Computed values

rock-salt CdTe (Fm-3m) by WC → near-Fermi-level density of states (DOS, window half-width ≈ 0.2 eV) 0.493 states/eV per atom, mean carrier speed at the Fermi energy 5.625 10⁵ m/s
ordered Cd₀.₆Hg₀.₄S (Imm2) by PET-OMAD-S (machine-learned potential) → bulk modulus 60 GPa